v2-sregTM gives the (100) face of MgLaGa2Al in I-4m2 (6.5 Å film) a WF of 4.08 eV.
PBEsol predicts that the (110) face of Heusler TiCo2Si (4.0 Å film) has a WF of 4.20 eV.
PBEsol predicts that the (100) face of CaIr2In7 in I4/mmm (4.6 Å film) has a WF of 3.85 eV.
PBEsol gives the (110) surface of HfCrRuAl in F-43m (19.8 Å film) a WF of 4.42 eV.
r2SCAN gives the (110) surface of Y3Zn2Si4 in C2/m (11.3 Å film) a WF of 3.56 eV.
PBEsol predicts that the (110) face of CaV3O8 in C2/m (14.0 Å film) has a WF of 4.67 eV.
HISS+SOC predicts that the (110) face of Pd3CuGa2 in P4/mmm (8.8 Å film) has a WF of 4.86 eV.
PBEsol gives the (110) face of ordered Ba0.5Sr1.5Zn in P4mm (8.3 Å film) a WF of 2.73 eV.
PBEsol gives the (100) face of CoPTe in P21/c (11.5 Å film) a WF of 4.75 eV.
WC predicts that the (10-10) surface of Y3Rh2PdIn3 in P-62m (19.4 Å film) has a WF of 2.94 eV.
HSE06 gives the (110) surface of Sr4Mg3Zn2 in C2/m (4.3 Å film) a WF of 2.51 eV.
HSE06 gives the (110) surface of Zr3ZnO in Cmcm (12.9 Å film) a WF of 3.41 eV.